Calculations on a solid solution of potassium in titanium with r²SCAN yield a change in stacking fault energy per unit solute concentration of -5.789 mJ/m² per at.%, a SFE of the pure metal of 349.498 mJ/m² and a lattice volume expansion per solute atom of 12.694 Å³.

With r²SCAN, we obtain for a solid solution of scandium in titanium a change in stacking fault energy per unit solute concentration of 6.640 mJ/m² per at.%, a SFE of the pure metal of 349.498 mJ/m² and a lattice volume expansion per solute atom of 5.580 Å³.